- ScHfN in #187: HSE06 softest optical mode frequency at q = 0 (negative if unstable) 52.54 cm-1
- V5Mo2 in #139, under 10 GPa: PBEsol softest optical mode frequency at q = 0 (negative if unstable) 55.02 cm-1
- Hg2MgZn3S6 in #8, strained +2.25% in shear between [001] and [010]: PET-OMat-S (machine-learned potential) softest optical mode frequency at q = 0 (negative if unstable) 25.20 cm-1
- Ag2RhCu in #99: PET-OMat-S (machine-learned potential) softest optical mode frequency at q = 0 (negative if unstable) 85.49 cm-1